Calculated properties

DFT-PBEsol gives tetragonal CeNi2Ga2 (I4/mmm) (remark: doubtful) a N(E) within ~0.2 eV of EF of 1.647 states/eV per atom, a spin polarization P close to the Fermi level of 27.92 % and a largest single-site spin moment (m_max) of 0.421 μB.